At the vdW-DF-cx level, a neutral As antisite on the Zr site in ZrTiAs2 (R3m, rhombohedral) (28-atom supercell, referenced to the pure elements) (remark: doubtful: it includes the strain energy of another functional's geometry) shows an energy of formation of 3.22 eV. According to DFT-PBEsol, a neutral Br vacancy in potassium calcium bromide (R-3, rhombohedral) (30-atom supercell, referenced to the pure elements) has an energy of formation of 4.16 eV.